| formula | space group | system | functional | result |
|---|---|---|---|---|
| CaInAlTe4 | P4/nbm | start: r²SCAN | GW (G0W0 from r2SCAN) | calculated band gap Eg 1.6 eV |
| LiYSn | F-43m | (100) surface | GGA-PBE | specific surface energy 0.8 J/m² |